{"compound": "surface-hydroxylated m-HfO2(-111) (2.3 OH_t and 2.3 OH_br per nm²)", "system": "F atom (bonded to W; F-W 1.84 Å; one of 2 alike) of intact adsorbed WF6, areal coverage of 0.76 per square nanometer", "method": "PBEsol ΔSCF on r²SCAN+rVV10 geometries", "remark": "its lab check passed, but had no case like this", "binding energy Eb of the fluorine 1s level with respect to the vacuum level of the surface without adsorbates (calibrated to one measured line) [eV]": 690.32}
{"compound": "hydroxylated (0001) surface of α-Al2O3 with a bridging OH density of 15.3 nm⁻²", "system": "F atom (bonded to Ti; accepting 2 H bonds from O; one of 2 alike) of intact adsorbed TiF4, areal coverage of 0.73 per square nanometer", "method": "HSE06 ΔSCF on r²SCAN+rVV10 geometries", "remark": "its lab check passed, but had no case like this", "binding energy Eb of the fluorine 1s level with respect to the vacuum level of the surface without adsorbates (calibrated to one measured line) [eV]": 689.08}
{"compound": "(101)-oriented α-cristobalite SiO2 with a single-silanol surface concentration of 4.9 × 10¹⁴ cm⁻²", "system": "F atom (bonded to Si of the surface) of reacted ClF3 (split into ClF2HO (with OH from the slab, with no bond to the surface) and F (on Si)), areal coverage of 0.61 per square nanometer", "method": "r²SCAN ΔSCF on r²SCAN+rVV10 geometries", "remark": "its lab check passed, but had no case like this; other products may be lower", "binding energy Eb of the fluorine 1s level with respect to the vacuum level of the surface without adsorbates (calibrated to one measured line) [eV]": 692.53}
{"compound": "Si(100)-(2×1) with two F atoms per dimer, one at each end", "system": "surface F atom (bonded to Si of the adsorbate; 0.3 Å above the adsorbate-free surface's top heavy atom) beside reacted SiHCl3 (split into Cl2FHSi (with F from the slab, with no bond to the surface) and Cl (on Si)), areal coverage of 0.85 per square nanometer", "method": "HSE06 ΔSCF on r²SCAN+rVV10 geometries", "remark": "its lab check passed, but had no case like this; other products may be lower", "binding energy Eb of the fluorine 1s level with respect to the vacuum level of the surface without adsorbates (calibrated to one measured line) [eV]": 692.23}
{"compound": "clean amorphous InGaZnO4 surface", "system": "F atom (bonded to C; one of 2 alike) of intact adsorbed CF2, areal coverage of 0.86 per square nanometer", "method": "HSE06 ΔSCF on r²SCAN+rVV10 geometries", "remark": "its lab check passed, but had no case like this; one small patch, and a learned potential made the glass; at best metastable, as a reacted form is lower; a bond of the surface opens", "binding energy Eb of the fluorine 1s level with respect to the vacuum level of the surface without adsorbates (calibrated to one measured line) [eV]": 691.29}
{"compound": "bare W(110) slab", "system": "F atom (bonded to 3 W of the surface) of reacted HF (split into F (on W) and H (on W)), areal coverage of 0.88 per square nanometer", "method": "r²SCAN ΔSCF on r²SCAN+rVV10 geometries", "remark": "its lab check passed, but had no case like this; other products may be lower", "fluorine 1s electron binding energy below the Fermi level after calibration against a single experimental peak [eV]": 684.83}
{"compound": "(0001) surface of β-Si3N4 with NH2 and NH coverages of 6.0 and 6.0 nm⁻²", "system": "F atom (in F5Mo; bonded to Mo; 2.1 Å above the adsorbate-free surface's top heavy atom; one of 4 alike) of reacted MoF6 (split into F5H2MoN (with NH2 from the slab, with no bond to the surface) and F (on Si)), areal coverage of 0.67 per square nanometer", "method": "r²SCAN ΔSCF on r²SCAN+rVV10 geometries", "remark": "its lab check passed, but had no case like this; other products may be lower; less sure, as electrons probably drifted into a level that the hole pulls down", "binding energy Eb of the fluorine 1s level with respect to the vacuum level of the surface without adsorbates (calibrated to one measured line) [eV]": 688.98}
{"compound": "bare Ru(0001) slab", "system": "F atom (bonded to S, and to Ru of the surface; one of 2 alike) of intact adsorbed SF4, areal coverage of 0.99 per square nanometer", "method": "r²SCAN ΔSCF on r²SCAN+rVV10 geometries", "remark": "its lab check passed, but had no case like this; at best metastable, as a reacted form is lower", "fluorine 1s electron binding energy below the Fermi level after calibration against a single experimental peak [eV]": 683.82}
{"compound": "clean RuAl(110) slab", "system": "F atom (bonded to Al and Ru of the surface; one of 3 alike) of reacted hexafluorobutadiene (split into 3 × F (on Al and Ru) and C4F3 (on Al and Ru)), areal coverage of 1.00 per square nanometer", "method": "PBEsol ΔSCF on r²SCAN+rVV10 geometries", "remark": "its lab check passed, but had no case like this; other products may be lower", "fluorine 1s electron binding energy below the Fermi level after calibration against a single experimental peak [eV]": 684.26}
{"compound": "bare Mo(110) slab", "system": "F atom (bonded to Hf, and to Mo of the surface; one of 3 alike) of intact adsorbed HfF4, areal coverage of 0.89 per square nanometer", "method": "RPBE ΔSCF on r²SCAN+rVV10 geometries", "remark": "its lab check passed, but had no case like this", "fluorine 1s electron binding energy below the Fermi level after calibration against a single experimental peak [eV]": 684.70}
{"compound": "clean NiSi(010) (Pnma setting, b the shortest axis)", "system": "F atom (bonded to W; F-W 1.83 Å; one of 2 alike) of intact adsorbed WF6, areal coverage of 0.89 per square nanometer", "method": "r²SCAN ΔSCF on r²SCAN+rVV10 geometries", "remark": "its lab check passed, but had no case like this; the thin slab distorts; the surface is metastable, as it has a lower form; partly dissociated, with a bond stretched by over 18%; at best metastable, as a reacted form is lower", "fluorine 1s electron binding energy below the Fermi level after calibration against a single experimental peak [eV]": 685.12}
{"compound": "bare (001) surface of C54-TiSi2", "system": "F atom (bonded to Ti of the surface) of reacted WF6 (split into F4W (on Si and Ti), F (on Si and Ti) and F (on Ti)), areal coverage of 0.64 per square nanometer", "method": "r²SCAN ΔSCF on r²SCAN+rVV10 geometries", "remark": "its lab check passed, but had no case like this; the thin slab distorts; the surface is metastable, as it has a lower form; other products may be lower", "fluorine 1s electron binding energy below the Fermi level after calibration against a single experimental peak [eV]": 683.67}